PBE gives GaInCdO4 (space group Imma, no. 74) a formation energy of -1.51 eV per atom.